1. XeBr2 (I4/mmm): r2SCAN+D4 (remark: doubtful) hole mass (harmonic mean over directions) 3.566 m_e
2. AlAsGaP (P3m1), (0001) in-plane biaxial strain of +3%: BEEF-vdW hole mass (harmonic mean over directions) 0.163 m_e, energy relative to the unstrained cell 19.72 meV/atom, mean in-plane stress, positive in tension 4.557 GPa
3. NaRhS2 (P-3m1): WC hole mass (harmonic mean over directions) 1.305 m_e
4. Mg5Se3Te3Zn (P3m1), (11-20) in-plane biaxial strain of -1.5%: PBEsol hole mass (harmonic mean over directions) 0.367 m_e, energy relative to the unstrained cell 2.483 meV/atom, mean in-plane stress, positive in tension -0.878 GPa
5. HfS7SeSn3 (R3m), (0001) in-plane biaxial strain of -1.6%: r2SCAN hole mass (harmonic mean over directions) 0.858 m_e, energy relative to the unstrained cell 4.162 meV/atom, mean in-plane stress, positive in tension -1.708 GPa
6. AlCu2InO4 (R-3m), at the lattice parameters of Cu2InGaO4: PBEsol (remark: doubtful) hole mass (harmonic mean over directions) 3.314 m_e
7. NiPtO4 (P-3m1), -3% uniaxial strain along [0001], other dimensions held: r2SCAN+rVV10 hole mass (harmonic mean over directions) 2.324 m_e, energy relative to the unstrained cell 1.696 meV/atom, uniaxial stress, positive in tension -1.828 GPa
8. B3Ca2N6NaSr2 (Fmmm): rev-vdW-DF2 hole mass (harmonic mean over directions) 0.753 m_e
9. CIN (Pmmn): rev-vdW-DF2 hole mass (harmonic mean over directions) 1.101 m_e
10. TiGeO4 (I-4), +1.5% biaxial strain in the (001) plane, other dimensions held: BEEF-vdW (remark: doubtful) hole mass (harmonic mean over directions) 3.115 m_e
11. Ga3AlN4 (P3m1), +1.6% uniaxial strain along [0001], other dimensions held: PBEsol hole mass (harmonic mean over directions) 0.584 m_e, energy relative to the unstrained cell 3.257 meV/atom, uniaxial stress, positive in tension 6.004 GPa
12. FLiSrTe (P4/nmm): HSE06 (remark: doubtful) hole mass (harmonic mean over directions) 0.633 m_e
13. B7NP6 (R3m): PBEsol hole mass (harmonic mean over directions) 0.364 m_e
14. Ba2Cl6Sr (P-62m), at the lattice parameters of Ba2SrBr6: r2SCAN+D3(BJ) hole mass (harmonic mean over directions) 1.622 m_e
15. Cu2GeSc2Se8Si (C2): PBEsol (remark: doubtful) hole mass (harmonic mean over directions) 1.853 m_e
16. INiO6Rb (P312), 6 GPa: PBEsol hole mass (harmonic mean over directions) 3.541 m_e
17. MgPb3Se2Te2 (R3m), -1% biaxial strain in the (10-10) plane: PBEsol hole mass (harmonic mean over directions) 0.138 m_e, energy relative to the unstrained cell 1.450 meV/atom, mean in-plane stress, positive in tension -0.797 GPa
18. BrPdS (C2/m): r2SCAN+rVV10 (remark: doubtful) hole mass (harmonic mean over directions) 1.352 m_e
19. Ba3O4Zn (Amm2): HSE06 (remark: doubtful: two programs disagree under PBEsol) hole mass (harmonic mean over directions) 2.072 m_e
20. B6Sb (R-3m): r2SCAN hole mass (harmonic mean over directions) 0.496 m_e
21. BiS3Sc (R3c), (0001) in-plane biaxial strain of +1%: r2SCAN (remark: doubtful: two programs disagree under PBEsol) hole mass (harmonic mean over directions) 1.022 m_e
22. As2C2F12N2Te4 (P2_1/c), 2 GPa: rVV10 (remark: doubtful) hole mass (harmonic mean over directions) 2.184 m_e
23. Lu2MoN6W (R3): mBEEF hole mass (harmonic mean over directions) 0.930 m_e, median energy of the optical transitions 4.016 eV
24. B2C8HgN8 (P-3m1): HLE16 (remark: doubtful) hole mass (harmonic mean over directions) 4.346 m_e